Q: What does HSE06 give for YSc<sub>2</sub>InN<sub>4</sub> (P4mm, tetragonal) (-2.25% biaxial strain in the (001) plane)?
A: The calculated band gap E<sub>g</sub> is 1.4 eV.

Q: What does vdW-DF-cx give for NaZnCO<sub>3</sub>F (P-6m2, hexagonal) (at 6 GPa)?
A: The m<sub>e</sub>* is 0.43 m0.

Task: estimate the PBE result for PtNiSi<sub>2</sub> (Pmn2<sub>1</sub>, orthorhombic) (-1.6% biaxial strain in the (001) plane).
Answer: N(E) within ~0.2 eV of E<sub>F</sub> 0.293 states/eV per atom

Task: estimate the PBE+D3(BJ) result for SbTeI (antimony telluroiodide) (P2<sub>1</sub>/c, monoclinic).
Answer: crystal density 5.752 g/cc, mean NN distance 2.919 Å, unit-cell parameter b 8.513 Å, unit-cell parameter c 7.436 Å, cell angle beta (conventional cell) 110.6 deg and average of the 4 shortest interatomic distances from the Sb site 3.017 Å
As measured, SbTeI (orthorhombic) has a density of 5.96 g/cm³ (X-ray density).

Q: What does PBE+D3(BJ) give for WPtS<sub>4</sub> (R3m, rhombohedral)?
A: The ΔE<sub>f</sub> is -0.4 eV/atom.

Q: What does r2SCAN give for Ga<sub>2</sub>AlAs<sub>3</sub> (Imm2, orthorhombic) (-1.5% biaxial strain in the (001) plane)?
A: The E<sub>strained</sub> − E<sub>unstrained</sub> is 4.069 meV/atom and the mean in-plane stress (negative in compression) is -1.942 GPa.

Task: estimate the PBE result for HfGeSi<sub>4</sub>N<sub>8</sub> (I-4, tetragonal) (-1.5% biaxial strain in the (001) plane).
Answer: mean atomic volume 11 Å3/atom

Q: What does PBEsol give for InGaAlP<sub>3</sub> (P3m1, trigonal) (remark: without LO-TO splitting)?
A: The highest-frequency Γ mode without LO–TO splitting is 430 1/cm.

Task: estimate the PET-MAD-S 1.6 (machine-learned potential) result for ordered TlGaSe<sub>1.5</sub>Te<sub>0.25</sub>S<sub>0.25</sub> (Amm2, orthorhombic).
Answer: mean atomic volume 27 Å3/atom

Task: estimate the PBEsol result for TaSiAs (P4/nmm, tetragonal) (+1% biaxial strain in the (001) plane, other dimensions held).
Answer: calculated band gap E<sub>g</sub> 0.0 eV

Q: What does PBEsol give for La<sub>2</sub>AuAgAl<sub>6</sub> (P4mm, tetragonal) (+2% uniaxial strain along [010])?
A: The mean atomic volume is 21 Å3/atom.

Q: What does PBEsol give for Sb3AsS3 (R3m)?
A: The calculated direct gap E<sub>g</sub>,dir is 1.820 eV.

Task: estimate the PBE+D3(BJ) result for CuGaBr<sub>4</sub> (P2/m, monoclinic) (remark: doubtful).
Answer: hole effective mass (harmonic mean over directions) 1.448 m0

Q: What does GFN1-xTB (tight binding) give for ordered In<sub>0.8</sub>Al<sub>0.2</sub>P<sub>0.8</sub>As<sub>0.2</sub> (Imm2, orthorhombic)?
A: The lowest ω<sub>opt</sub>(Γ) (< 0 if imaginary) is 26.15 1/cm.

Task: estimate the PBE result for a 2D sheet of W<sub>3</sub>Se<sub>5</sub>S (+0.5% biaxial strain in its plane) (remark: doubtful).
Answer: electron affinity 3.6 eV

Q: What does LDA give for MnBiTe<sub>3</sub> (C2/m, monoclinic) (+3% shear strain between [001] and [010])?
A: The magnetization M is 0.0 μ_B/atom.